Simulation summary

crystal & symmetry & functional & average volume per atom [Å3/atom] \\
\hline
orthorhombic Ti3PtP2 & Cmcm, No. 63 & r²SCAN+rVV10 & 16 \\
SrCaMoO5 & C2 & r2SCAN meta-GGA & 13 \\
cubic AgGeF3 & P213, No. 198 & r2SCAN meta-GGA & 18 \\
tetragonal Sc2Co2NiCuIn2 & P-4m2, No. 115 & r2SCAN meta-GGA & 16 \\